Crystal & Symmetry & Case & Theory & Remark & Result \\
\hline
VTaB$_3$ & Cmcm & - & PET-MAD-S 1.6 (machine-learned potential) & - & shear modulus (VRH average) 225.5 GPa; E$_{VRH}$ 522.1 GPa; VRH Poisson's ratio 0.158; speed of sound (longitudinal, polycrystalline) 7.575 km s⁻¹; S-wave velocity of the polycrystalline material 4.828 km s⁻¹; Debye temperature derived from elastic moduli 757.5 K \\
Y2PtNiC & P4/mmm & Pd substituting for Ni, 1 in 6 & DFT (PBEsol) & - & lattice parameter a 4.900 Å; c-axis lattice parameter 3.629 Å; average bond length at the dopant site (2 nearest neighbors) 1.951 Å; change in cell volume per atom 1.157 % \\
ordered Hf$_{0.8}$Zr$_{0.2}$S$_{1.8}$Se$_{0.2}$ & P3m1 & neutral Hf self-interstitial ($\mathrm{Hf_{i}}$), 60 atoms per supercell & DFT (PBEsol) & - & largest on-site spin moment 0.000 μB \\
Ga$_3$Cu$_{11}$ & Pm & neutral Cu-site vacancy ($\mathrm{V_{Cu}}$) (site 3 of 6), 28-atom supercell, Ga-rich conditions & r2SCAN meta-GGA & - & formation energy 0.8 eV \\
LaBi3 & - & (100) film, about 9 Å thick ({110} on the underlying tetragonal axes) & DFT (PBEsol) & - & lattice parameter a 4.688 Å; lattice constant b 11.03 Å; average nearest-neighbour interatomic distance 3.247 Å; vertical distance between the top and bottom atoms 7.545 Å \\
ordered Mg$_{0.5}$Cd$_{0.5}$Se$_{0.5}$Te$_{0.5}$ (11$\bar{2}$0) & R3m & thickness t = 6.6 Å & HISS+SOC & - & CBM depth below vacuum 3.2 eV \\
Sc$_6$Mg$_3$O & R$\bar{3}$m & neutral Sc-site vacancy ($\mathrm{V_{Sc}}$) (site 2 of 2), relative to the pure elements, supercell of 40 atoms & optB88-vdW & doubtful: it includes the strain energy of another functional's geometry & formation energy 1.3 eV \\
PtRh$_8$ & I4/mmm & - & DFT (PBEsol) & - & E$_{form}$ 0.0 eV/atom \\
NiRuWSi$_3$ & R3m & - & MACE-MPA-0 (machine-learned potential) & - & volume per atom 15 Å³ per atom \\
Ru$_2$Si (100) & C2/m & thickness t = 19.4 Å & DFT (PBEsol) & - & vacuum work function 4.2 eV \\
Pt$_2$NiRu$_5$ & C2/m & - & SOGGA11 & - & density of states within about 0.4 eV of the Fermi energy 1.244 states/eV per atom \\
AlMnYS$_4$ & Imma & neutral Y-site vacancy ($\mathrm{V_{Y}}$), 28 atoms per supercell & r2SCAN meta-GGA & not the ground state & density of states within about 0.4 eV of the Fermi energy 0.222 states/eV per atom; spin polarisation of the electronic states near the Fermi level 97.80 %; total spin moment m$_s$ of the cell 17 μB; largest on-site spin moment 4.056 μB \\
CoI3 & R-3 & sheet, 2 layers & TM & - & hole effective mass (harmonic mean over directions) 0.767 m₀ \\
RhSbS (001) & P2$_1$3 & thickness t = 6.0 Å & sX-LDA & - & ionization potential 5.4 eV \\
OsBaF$_6$ & R$\bar{3}$m & - & DFT (PBEsol) & - & E$_{form}$ -2.5 eV/atom \\
Al$_5$CuY$_3$ & P$\bar{6}$2m & - & DFT (PBEsol) & - & lowest zone-center optical phonon frequency (negative if imaginary) 121.4 1/cm \\
Rh2Al3 & P-3m1 & (0001) surface, 10.2 Å film & rev-vdW-DF2 & doubtful: it includes the strain energy of another functional's geometry & surface energy γ 1.6 J/m2 \\
Ti$_2$Cd$_2$Tl$_3$CsO$_8$ & P$\bar{4}$ & - & HSE06 hybrid DFT & - & strong-absorption edge at α = 10 × 10⁴ cm⁻¹ 3.853 eV; reflectivity at 589 nm 12.26 %; refractive index n (λ = 589 nm) 2.078; Im(ñ) at 589 nm 0.000; refractive index n (λ = 193 nm) 2.317; Im(ñ) at 193 nm 0.891 \\
AuPt$_4$Sc & F$\bar{4}$3m & - & r2SCAN meta-GGA & - & E$_{form}$ -0.6 eV/atom \\
AlB2-type NbB2 & P6/mmm & As substituting for Nb, 1 in 8 & DFT (PBEsol) & - & lattice parameter a 3.095 Å; c-axis lattice parameter 3.347 Å; average bond length at the dopant site (12 nearest neighbors) 2.492 Å; change in cell volume per atom 1.702 % \\
InZrSc$_2$ (100) & I$\bar{4}$m2 & thickness t = 4.3 Å & r2SCAN meta-GGA & - & average nearest-neighbour interatomic distance 2.961 Å; slab thickness between the outermost nuclei 2.427 Å; shortest nearest-neighbor distance 2.918 Å \\
ordered Mg$_{0.625}$Cd$_{0.375}$S & P$\bar{4}$ & neutral Mg self-interstitial ($\mathrm{Mg_{i}}$), relative to the pure elements, supercell of 32 atoms & r2SCAN meta-GGA & - & formation energy 2.0 eV \\
Zr$_2$Hf$_3$C$_2$N$_3$ & R3m & - & r2SCAN meta-GGA & - & density of states within about 0.4 eV of the Fermi energy 0.239 states/eV per atom \\
Al$_4$ZnAg$_3$Ba$_2$ & P$\bar{4}$m2 & - & DFT (PBEsol) & - & lattice parameter a 4.542 Å; c-axis lattice parameter 10.96 Å \\